DFT results

Calculations on HfCl4 adsorbed on a full inhibitor layer of aniline (bound by aniline + OH* → C6H6N* + H2O; 2.3 per nm²) on hydroxylated ZrO2(-111) in the monoclinic phase, with 4.5 bridging OH/nm² (1.33 nm² supercell) with ωB97M-V//r2SCAN+rVV10 (remark: not checked against measurements; includes a rearrangement of the surface) yield a molecular ΔE_ads (negative for binding) of -2.01 eV.
Calculations on the gas-phase dissociation n-C3F7OCF=CF2 → CF2CFOCF2CF2 + CF3 (parent molecule: perfluoro(propyl vinyl ether)) with ωB97M-V//ωB97X-D3(BJ) (remark: not checked against measurements) yield a bond dissociation energy (BDE) at 0 K of 4.00 eV.
Calculations on scandium-doped wurtzite GaN (8.33% of cation sites) ((0001) film under 0% biaxial strain, one quasirandom Ga44Sc4N48 supercell, lowest of the unconstrained polarization-reversal paths found, 48 f.u. reversed) with HSE06 on r2SCAN+rVV10 geometries (remark: not checked against measurements) yield a transition-state energy for polarization switching, relative to the initial polar state of 100.9 meV per formula unit.
With DFT (r2SCAN), we obtain for neodymium-doped wurtzite GaN (16.7% of cation sites) (σ = 0, monodomain, single SQS configuration, Ga40Nd8N48) (remark: not checked against measurements) an elastic constant C11 of 271 GPa, an elastic constant C12 of 124 GPa, an elastic constant C13 of 104 GPa, an elastic constant C33 of 288 GPa and an elastic constant C44 of 70 GPa.
Calculations on Hf4Al3 in P6/mmm, hexagonal with RPBE//rev-vdW-DF2 yield a formation enthalpy at 298 K including harmonic vibrational contributions of -0.385 eV per atom.
Calculations on the gas-phase dissociation Zr(NCO)(OMe)3 → Zr(NCO)(OMe)2 + OCH3 with PBE0-D3(BJ)//ωB97X-D3(BJ) (remark: not checked against measurements) yield a bond dissociation energy (BDE) at 0 K of 4.72 eV.
Calculations on the elementary step *AlF + *H → *Al + *HF over W(110) with rev-vdW-DF2 yield a TS Al···F distance (bond cleavage) of 4.20 Å, a F-H bond length in the transition state (forming bond) of 0.95 Å, an imaginary frequency of the transition state (magnitude, rigid slab) of 93 cm^-1, a Bader charge on the adsorbate in the transition state (net) of 0.59 e and a ZPE difference between transition state and initial state of 0.03 eV.
With r2SCAN+rVV10, we obtain for HfCp2Cl2 adsorbed on bare Ru(0001) (associative (non-dissociative) adsorption at 0.99 nm⁻²) (remark: this method missed its lab check; at best metastable, as a reacted form is lower in r2SCAN+rVV10) an E_slab+ads − E_slab − E_ads,free of -2.13 eV.